## cesium hexafluoroplatinate(IV) (space group Fm3̄m, no. 225), (110) surface, 9.5 Å thick
r2SCAN meta-GGA results
ionization potential: 6.95 eV

## Au₂SnBi (space group P6̄m2, no. 187)
GGA-PBEsol results
average DOS within approximately ±0.4 eV of the Fermi level: 0.409 states/eV per atom

## Au₄Ag₄GaSn (space group C2, no. 5)
WC results
average DOS within approximately ±0.4 eV of the Fermi level: 0.278 states/eV per atom

## Mn₂TiS₄ (space group Cm, no. 8), (010) surface, 6.4 Å thick
HSE06 hybrid DFT results
remark: doubtful: it includes the strain energy of another functional's geometry
surface energy γ: -0.02 J m-2